DFT results

Compound	Symmetry	Method	Remark	E_form [eV atom⁻¹]
SnNiLaSi	No. 63	SevenNet-0 (machine-learned potential)	-	-0.7
Sc5As4S	No. 139	hybrid DFT (HSE06)	-	-1.7
Sn2Mn2Sm	No. 139	DFT (PBEsol)	not the ground state	-0.1
Hf2Ir2Zn	P4/mbm	PET-OMat-S (machine-learned potential)	-	-0.7
ZrSi5N8	No. 216	DFT (PBEsol)	-	-1.1
Al6Ni4PtIr	No. 107	DFT (PBEsol)	-	-0.7
Sn2SrBa3O6	No. 164	DFT-LDA	doubtful: it includes the strain energy of another functional's geometry	-2.6
PbCu2SrSb2	No. 164	MS-PBEl	-	-0.3